Computed values

With r²SCAN+rVV10 with HSE06 band edges, we obtain for the tetragonal CaMoO4(001)/hexagonal CdSe(11-20) heterojunction a VBO (CaMoO4 − CdSe) of -2.70 eV and a CBO (CaMoO4 − CdSe) of 0.663 eV.
Calculations on the tetragonal BiOCl(001)/cubic GaP(100) heterojunction with r²SCAN+rVV10 with HSE06 band edges yield a VBO (BiOCl − GaP) of -3.18 eV and a CBO (BiOCl − GaP) of -2.03 eV.
Calculations on the tetragonal SnF4(001)/tetragonal Bi2O2Se(103) heterojunction with r²SCAN+rVV10 with HSE06 band edges yield a VBO (SnF4 − Bi2O2Se) of -5.20 eV and a CBO (SnF4 − Bi2O2Se) of -0.607 eV.
With r²SCAN+rVV10 with HSE06 band edges, we obtain for P21/m HfS3(001) on Pnma LaYO3(001) a VBO (HfS3 − LaYO3) of -0.534 eV and a CBO (HfS3 − LaYO3) of -4.95 eV.
With r²SCAN+rVV10 with HSE06 band edges, we obtain for the orthorhombic SrCO3(001)/cubic GaAs(110) heterojunction a VBO (SrCO3 − GaAs) of -2.70 eV and a CBO (SrCO3 − GaAs) of 2.39 eV.
With r²SCAN+rVV10 with HSE06 band edges, we obtain for the orthorhombic SrN6(011)/tetragonal InGaAs2(100) [zincblende (110)] heterojunction a VBO (SrN6 − InGaAs2) of -2.77 eV and a CBO (SrN6 − InGaAs2) of 1.59 eV.
Calculations on the cubic BN(110)/NaCl-type NaH(100) heterojunction with r²SCAN+rVV10 with HSE06 band edges yield a VBO (BN − NaH) of -1.28 eV and a CBO (BN − NaH) of -0.388 eV.
With r²SCAN+rVV10 with HSE06 band edges, we obtain for the rhombohedral GaF3(0001)/cubic SiC2N4(111) heterojunction a VBO (GaF3 − SiC2N4) of -5.18 eV and a CBO (GaF3 − SiC2N4) of -2.98 eV.
With r²SCAN+rVV10 with HSE06 band edges, we obtain for the orthorhombic Ag2GeS3(010)/orthorhombic InVO4(010) heterojunction a VBO (Ag2GeS3 − InVO4) of 3.70 eV and a CBO (Ag2GeS3 − InVO4) of 0.677 eV.
Calculations on the cubic ScF3(100)/cubic Si(110) heterojunction with r²SCAN+rVV10 with HSE06 band edges yield a VBO (ScF3 − Si) of -6.30 eV and a CBO (ScF3 − Si) of 1.38 eV.
With r²SCAN+rVV10 with HSE06 band edges, we obtain for the rhombohedral Bi2Te3(0001)/tetragonal Bi2O2Se(103) heterojunction, lattice match 2 a VBO (Bi2Te3 − Bi2O2Se) of 0.0980 eV and a CBO (Bi2Te3 − Bi2O2Se) of -0.589 eV.
With r²SCAN+rVV10 with HSE06 band edges, we obtain for the orthorhombic Ba2ZnBi2(010)/cubic Rb2TeCl6(100) heterojunction a VBO (Ba2ZnBi2 − Rb2TeCl6) of 3.33 eV and a CBO (Ba2ZnBi2 − Rb2TeCl6) of 0.282 eV.
Calculations on the tetragonal PbTiO3(100)/trigonal CaZn2As2(10-11) heterojunction with r²SCAN+rVV10 with HSE06 band edges yield a VBO (PbTiO3 − CaZn2As2) of -2.63 eV and a CBO (PbTiO3 − CaZn2As2) of -0.989 eV.
Calculations on the hexagonal NaO(10-10)/cubic NaF(100) heterojunction with r²SCAN+rVV10 with HSE06 band edges yield a VBO (NaO − NaF) of 4.16 eV and a CBO (NaO − NaF) of -0.696 eV.
With r²SCAN+rVV10 with HSE06 band edges, we obtain for Fm-3m NaBr(110) on Immm RbO(001) a VBO (NaBr − RbO) of -4.09 eV and a CBO (NaBr − RbO) of -2.25 eV.
With r²SCAN+rVV10 with HSE06 band edges, we obtain for the orthorhombic Na2PtO2(001)/perovskite YScO3(100) heterojunction a VBO (Na2PtO2 − YScO3) of 1.78 eV and a CBO (Na2PtO2 − YScO3) of -1.33 eV.
With r²SCAN+rVV10 with HSE06 band edges, we obtain for the rhombohedral IrF3(10-11)/trirutile MgTa2O6(100) heterojunction a VBO (IrF3 − MgTa2O6) of 2.08 eV and a CBO (IrF3 − MgTa2O6) of 0.862 eV.
Calculations on the orthorhombic AlInN2(110) [wurtzite (10-10)]/monoclinic HfO2(10-1) heterojunction with r²SCAN+rVV10 with HSE06 band edges yield a VBO (AlInN2 − HfO2) of 1.02 eV and a CBO (AlInN2 − HfO2) of -2.13 eV.
With r²SCAN+rVV10 with HSE06 band edges, we obtain for P3221 SiO2(01-11) on Fm-3m BaSe(100) a VBO (SiO2 − BaSe) of -2.73 eV and a CBO (SiO2 − BaSe) of 2.47 eV.
Calculations on the orthorhombic Rb2PtS2(001)/cubic ZnS(110) heterojunction with r²SCAN+rVV10 with HSE06 band edges yield a VBO (Rb2PtS2 − ZnS) of 2.94 eV and a CBO (Rb2PtS2 − ZnS) of 1.94 eV.
With r²SCAN+rVV10 with HSE06 band edges, we obtain for the cubic AlP(110)/orthorhombic PbO(100) heterojunction a VBO (AlP − PbO) of -0.523 eV and a CBO (AlP − PbO) of -1.16 eV.
With r²SCAN+rVV10 with HSE06 band edges, we obtain for R-3m Ba3Nb2O8(0001) on R-3m RbDyO2(0001) (remark: 4f levels left out) a VBO (Ba3Nb2O8 − RbDyO2) of -1.72 eV and a CBO (Ba3Nb2O8 − RbDyO2) of -0.570 eV.
With r²SCAN+rVV10 with HSE06 band edges, we obtain for the orthorhombic Ag2SiO3(011)/rutile CoF2(100) heterojunction, lattice match 2 a VBO (Ag2SiO3 − CoF2) of 0.972 eV and a CBO (Ag2SiO3 − CoF2) of -1.98 eV.
Calculations on the columbite MgNb2O6(100)/columbite CaNb2O6(100) heterojunction with r²SCAN+rVV10 with HSE06 band edges yield a VBO (MgNb2O6 − CaNb2O6) of 0.000414 eV and a CBO (MgNb2O6 − CaNb2O6) of -0.102 eV.
With r²SCAN+rVV10 with HSE06 band edges, we obtain for the orthorhombic YAlO3(100)/perovskite YCrO3(100) heterojunction a VBO (YAlO3 − YCrO3) of -1.27 eV and a CBO (YAlO3 − YCrO3) of 1.65 eV.
With r²SCAN+rVV10 with HSE06 band edges, we obtain for the rhombohedral KNdS2(10-14)/hexagonal MoTe2(0001) heterojunction (remark: 4f levels left out) a VBO (KNdS2 − MoTe2) of -0.407 eV and a CBO (KNdS2 − MoTe2) of 1.46 eV.
Calculations on the half-Heusler YPtSb(110)/cubic CdF2(110) heterojunction with r²SCAN+rVV10 with HSE06 band edges yield a VBO (YPtSb − CdF2) of 5.26 eV and a CBO (YPtSb − CdF2) of 0.676 eV.
With r²SCAN+rVV10 with HSE06 band edges, we obtain for the orthorhombic Ba2ZnAs2(010)/monoclinic HfO2(11-1) heterojunction a VBO (Ba2ZnAs2 − HfO2) of 3.87 eV and a CBO (Ba2ZnAs2 − HfO2) of -0.675 eV.
With r²SCAN+rVV10 with HSE06 band edges, we obtain for the InSe(0001) [P-6m2]/tetragonal LaOCl(001) heterojunction a VBO (InSe − LaOCl) of 2.34 eV and a CBO (InSe − LaOCl) of -2.16 eV.
With r²SCAN+rVV10 with HSE06 band edges, we obtain for the cubic GaP(110)/SiC(110) [F-43m] heterojunction a VBO (GaP − SiC) of 0.784 eV and a CBO (GaP − SiC) of 0.773 eV.
Calculations on F-43m GaAs(100) on I-42m Cu2ZnGeSe4(001) with r²SCAN+rVV10 with HSE06 band edges yield a VBO (GaAs − Cu2ZnGeSe4) of 0.832 eV and a CBO (GaAs − Cu2ZnGeSe4) of 1.34 eV.
Calculations on the trigonal ZrS2(0001)/rhombohedral MgPSe3(0001) heterojunction with r²SCAN+rVV10 with HSE06 band edges yield a VBO (ZrS2 − MgPSe3) of -0.164 eV and a CBO (ZrS2 − MgPSe3) of -1.50 eV.